HSE06//r2SCAN+rVV10 predicts that the removal of one surface atom as ZnF2(g) on otherwise bare amorphous InGaZnO4 slab carrying 6.0 adsorbed HF per nm² (1.16 nm² cell) (remark: not checked against measurements; a rebuilt layer, which a real surface needn't reach; an upper bound; one patch of a glass that a learned potential made) has a ΔE_removal at the most favorable site found, with any ligands drawn from the surface of 3.81 eV.

RPBE//r2SCAN+rVV10 gives the removal of one surface atom as RuBr2(g) on Ru(0001) + 15.9 Br/nm² (adsorbed on the bare surface) (0.76 nm² cell) (remark: not checked against measurements; a rebuilt layer, which a real surface needn't reach; an upper bound) a ΔE_removal at the most favorable site found, with any ligands drawn from the surface of 0.95 eV.